Crystal & Symmetry & Theory & Remark & Enthalpy of formation [eV atom⁻¹] \\
\hline
Cu1 La1 Sr2 & P4mm & PET-OMat-S (machine-learned potential) & - & 0.0 \\
Al5 As1 P1 Sb3 & R3m & r2SCAN+rVV10 & - & -0.3 \\
Ag1 Cs1 F6 Hf1 & P312 & HSE06 & - & -3.2 \\
Ca1 Cl1 Cs2 I3 & Immm & LDA & doubtful: it includes the strain energy of another functional's geometry & -2.0 \\
Ga6 In1 P7 & R3m & optPBE-vdW & doubtful: it includes the strain energy of another functional's geometry & -0.4 \\
Ba1 Ca2 F6 & Immm & PBEsol & - & -3.9 \\
Ag1 Ba2 F1 O2 & R-3m & PBEsol & - & -2.3 \\
C1 N3 Ta4 & Cmm2 & r2SCAN & - & -1.1 \\
Mg1 Pd2 Pt1 & P4/mmm & PET-OMat-S (machine-learned potential) & - & -0.5 \\
BaBe2Sb2 & I4/mmm & SCAN & - & -0.4 \\
Al2 Ga1 P2 Sb1 & Imm2 & PET-OMat-S (machine-learned potential) & - & -0.4 \\
Pb3Ge2SeTe4 & R3m & LDA & doubtful: it includes the strain energy of another functional's geometry & -0.3 \\